DFT results

| Compound | Space group | Case | Method | Remark | Result |
|---|---|---|---|---|---|
| WNiIrCo | Ama2 | - | hybrid DFT (HSE06) | - | net magnetic moment 0.5 μB/atom |
| trigonal Sc₃GeS₂ | P3̄m1, No. 164 | (112̄0) face, 5.6 Å slab | DFT (PBEsol) | - | work function 3.7 eV |
| monoclinic Ga₂CoY₂ | C2/m, No. 12 | - | PET-OMat-S (machine-learned potential) | - | volume 21 Å³/atom |
| SrRhO6I | P312 | (11-20) surface, 5.2 Å film | BEEF-vdW | - | electron affinity 4.9 eV |
| monoclinic In₄Sr₃Ge₂ | C2/m, No. 12 | - | WC | - | density of states within about 0.2 eV of the Fermi level 0.262 states/eV per atom |
| orthorhombic Ni₉La₂Si | Cmmm, No. 65 | - | rev-vdW-DF2 | - | density of states within about 0.4 eV of the Fermi level 0.912 states/eV per atom |
| keatite (silicon(IV) oxide) | P4₃2₁2, No. 96 | Al(Si) center (site 1 of 2), substitution level 1/12 | PBEsol+D3(BJ) | - | net spin moment of the cell 1 μB; largest spin moment on one atom 0.098 μB |
| tetragonal Cd₂Rb₃Cl₇ | I4/mmm, No. 139 | (100) face, 7.8 Å slab | hybrid DFT (HSE06) | - | ionization energy 6.9 eV |
| Pd₂ZrMg | - | film, in (110) orientation,, thickness ≈ 9 Å, Ga substituted for the outermost Mg | DFT (PBEsol) | doubtful | density of states within about 0.2 eV of the Fermi level 0.628 states/eV per atom |
| trigonal In₂V₃HfC₂ | P3m1, No. 156 | - | PET-MAD-S 1.6 (machine-learned potential) | without LO-TO splitting | highest zone-center phonon frequency 640 cm-1 |
| beta-moly disilicide | - | Gd(Mo) center, substitution level 1/9 | DFT (PBEsol) | - | lattice constant a 4.673 Å; lattice constant c 6.560 Å; mean distance from the doped site to its 10 nearest neighbours 2.715 Å; change in volume per atom 3.872 % |
| orthorhombic AlZn₂Cu | Pmmn, No. 59 | (100) face, 4.3 Å slab | DFT (PBEsol) | - | calculated band gap 0.0 eV |
| monoclinic AgRbS₃ | C2/c, No. 15 | (001) face, 3.5 Å slab | hybrid DFT (HSE06) | - | calculated band gap 3.1 eV |
| Ta3Pt | Pm-3n | neutral Ta vacancy, 32-atom cell, Ta-rich | r²SCAN+D3(BJ)-ATM | doubtful: it includes the strain energy of another functional's geometry | formation energy 2.4 eV |
| orthorhombic BiPbO₂Cl | Cmcm, No. 63 | (110) face, 15.3 Å slab | DFT (PBEsol) | - | electron affinity 3.2 eV |
| Na2Li2RuO4 | C2/m | Hg substituting for Li, 1 in 6 | DFT (PBEsol) | not the ground state | net spin moment of the cell 6.908 μB; largest spin moment on one atom 1.301 μB |
| hexagonal Al₂C | P6₃/mmc, No. 194 | (101̄0) face, 13.5 Å slab | rVV10 | - | calculated band gap 0.0 eV |
| orthorhombic Ga₂CuAsSe₂ | Cmc2₁, No. 36 | (010) face, 3.4 Å slab | SOGGA | doubtful: it includes the strain energy of another functional's geometry | surface energy 0.4 J/m2 |
| tetragonal SnIn₃Ni₄Cu₈ | I4mm, No. 107 | - | PET-OMat-S (machine-learned potential) | - | transverse speed of sound in a polycrystal 2.049 km/s; elastic Debye temperature 286.4 K |
| tetragonal ZnAuYLa | P4mm, No. 99 | (110) face, 5.1 Å slab | vdW-DF-C09 | doubtful | density of states within about 0.2 eV of the Fermi level 1.245 states/eV per atom |
| orthorhombic Co₅MoWTi | Amm2, No. 38 | - | DFT (PBEsol) | - | calculated band gap 0.0 eV |
| TiNb2 | Cmcm | (001) surface, 4.7 Å film | DFT (r2SCAN) | - | work function 4.5 eV |
| tetragonal SnHgRb₂Te₄ | I4̄2m, No. 121 | Cs(Rb) center, substitution level 1/8 | DFT (PBEsol) | - | substitution energy -0.1 eV |
| orthorhombic Mn₃TiLa₂B₄ | C222, No. 21 | - | DFT (PBEsol) | doubtful: the cell and its end members may not have kept one structure | energy of mixing from LaMn2B2 and LaTi2B2 in the I4/mmm structure -8.724 meV/atom |
| tetragonal GaPd₁₄V | P4/mmm, No. 123 | Vac(Pd) (q = 0) center (site 5 of 5), calculated in a cell of 32 atoms | DFT (r2SCAN) | - | density of states within about 0.4 eV of the Fermi level 0.974 states/eV per atom |
| hexagonal GaRuMg₂ | P6₃/mmc, No. 194 | (101̄0) face, 3.7 Å slab | DFT (PBEsol) | - | surface energy 1.3 J/m2 |
| tetragonal Sn₂Rh | I4/mcm, No. 140 | (101) face, 10.6 Å slab | rev-vdW-DF2 | - | density of states within about 0.2 eV of the Fermi level 0.582 states/eV per atom |
| FeRh2S4 | I41/amd | Br substituting for S, 1 in 16 | DFT (r2SCAN) | doubtful | density of states within about 0.4 eV of the Fermi level 0.485 states/eV per atom; spin polarisation near the Fermi level -12.57 %; net spin moment of the cell 4.643 μB; largest spin moment on one atom 2.458 μB |
| monoclinic SnHf₂GeO₈ | C2/m, No. 12 | V(O) (q = 0) center (next to 1 Ge and 2 Hf), vs. pure elements, 36 atoms/cell | hybrid DFT (HSE06) | doubtful: it includes the strain energy of another functional's geometry | formation energy 5.4 eV |
| rhombohedral CuK₄RbSb₂ | R3̄m, No. 166 | (112̄0) face, 11.8 Å slab | DFT (PBEsol) | - | surface energy 0.3 J/m2 |
| Hf2V3Fe | P63/mmc | (10-10) surface, 8.9 Å film | hybrid DFT (HSE06) | - | calculated band gap 0.0 eV |
| K2NaGaI4 | P2/m | Se substituting for I (next to 2 Ga, 3 K and 1 Na), 6.25% Se | DFT (PBEsol) | - | net spin moment of the cell 1 μB |